Calculated properties

1. ilmenite-type calcium tin oxide: r2SCAN percentage lattice strain Δa/a at 1% volume dilatation 0.24, percent change in lattice parameter c per 1% change in volume 0.51
2. CdI2-type hafnium ditelluride: r²SCAN+rVV10 percentage lattice strain Δa/a at 1% volume dilatation 0.20, percent change in lattice parameter c per 1% change in volume 0.60
3. CPV3 [No. 63]: r2SCAN percentage lattice strain Δa/a at 1% volume dilatation 0.32, percentage b-axis strain at 1% volumetric strain 0.49, percent change in lattice parameter c per 1% change in volume 0.19
4. LaV(PO4)2 [C2]: r²SCAN+U percentage lattice strain Δa/a at 1% volume dilatation 0.61, percentage b-axis strain at 1% volumetric strain 0.12, percent change in lattice parameter c per 1% change in volume 0.26
5. C3GaZr4 [No. 194]: r2SCAN percentage lattice strain Δa/a at 1% volume dilatation 0.30, percent change in lattice parameter c per 1% change in volume 0.40
6. MnHC2O3 [No. 14]: r2SCAN percentage lattice strain Δa/a at 1% volume dilatation 0.45, percentage b-axis strain at 1% volumetric strain 0.14, percent change in lattice parameter c per 1% change in volume 0.63
7. CsMnO4 (cesium permanganate) [No. 62]: r2SCAN percentage lattice strain Δa/a at 1% volume dilatation 0.20, percentage b-axis strain at 1% volumetric strain 0.46, percent change in lattice parameter c per 1% change in volume 0.34
8. Y2WO6 (yttrium oxytungstate) [No. 19]: r2SCAN percentage lattice strain Δa/a at 1% volume dilatation 0.29, percentage b-axis strain at 1% volumetric strain 0.34, percent change in lattice parameter c per 1% change in volume 0.38
9. α″-Fe8N: r2SCAN percentage lattice strain Δa/a at 1% volume dilatation 0.37, percent change in lattice parameter c per 1% change in volume 0.26
10. As2BaCr2 [No. 139]: r2SCAN percentage lattice strain Δa/a at 1% volume dilatation 0.32, percent change in lattice parameter c per 1% change in volume 0.37
11. BiGaWO6 [P-31c]: r2SCAN percentage lattice strain Δa/a at 1% volume dilatation 0.21, percent change in lattice parameter c per 1% change in volume 0.59
12. Ba3O9W2 [No. 167]: r2SCAN percentage lattice strain Δa/a at 1% volume dilatation 0.27, percent change in lattice parameter c per 1% change in volume 0.46
13. B4BaO12Sb2 [No. 15]: r2SCAN percentage lattice strain Δa/a at 1% volume dilatation 0.08, percentage b-axis strain at 1% volumetric strain 0.18, percent change in lattice parameter c per 1% change in volume 0.65
14. CdSe2Zn [No. 156]: r²SCAN+rVV10 percentage lattice strain Δa/a at 1% volume dilatation 0.37, percent change in lattice parameter c per 1% change in volume 0.25
15. beta-arsenic tritelluride: r²SCAN+rVV10 (remark: In frozen waves, with the same functional and other k-points, the mode nearest to the one at 15 cm⁻¹ lies at 22i, so that frequency is doubtful) percentage lattice strain Δa/a at 1% volume dilatation 0.12, percent change in lattice parameter c per 1% change in volume 0.76
16. Ba3O9Y4 [No. 155]: r2SCAN percentage lattice strain Δa/a at 1% volume dilatation 0.32, percent change in lattice parameter c per 1% change in volume 0.36